Calculated properties

DFT-r2SCAN predicts that an O atom (of a hydroxyl; neighbours Zn at 2.00 Å (which has 5 O), Zn at 2.05 Å (4 O), In at 2.21 Å (5 O); H at 1.001 Å; 1.0 Å from the defect) at interstitial H (charge +1; as a hydroxyl; nearest metals Zn at 2.4 Å, Zn at 2.4 Å, In at 2.5 Å, Ga at 2.6 Å and Ga at 2.9 Å) in a-InGaZnO4 cooled at a rate of 3 × 10¹² K/s (remark: not checked against measurements; a learned potential made the glass; includes a lasting rearrangement of the glass; without the cell's charged background, about 0.2 eV higher per unit of positive charge; with the core hole its sign may differ) has an initial-state oxygen 1s core-electron binding energy minus its mean value in the film without defects of 0.83 eV and an initial-state O 1s core-level shift (CLS) from the same atom's binding energy in the pristine structure of 0.89 eV.